{"formula": "SnZnTi2", "sg": "#139", "xc": "MACE-MPA-0 (machine-learned potential)", "c44 [GPa]": 95.23, "Poisson's ratio (Voigt–Reuss–Hill average)": 0.279, "longitudinal wave velocity of the polycrystalline aggregate [km s⁻¹]": 5.340, "transverse sound velocity vt of the polycrystalline aggregate [km s⁻¹]": 2.955, "ΘD (elastic) [K]": 379.6}
{"formula": "Zn5S2Te3", "sg": "R3m", "xc": "Stillinger-Weber (force field)", "c44 [GPa]": 26.65, "Poisson's ratio (Voigt–Reuss–Hill average)": 0.329, "longitudinal wave velocity of the polycrystalline aggregate [km s⁻¹]": 5.102, "transverse sound velocity vt of the polycrystalline aggregate [km s⁻¹]": 2.574, "ΘD (elastic) [K]": 293.8}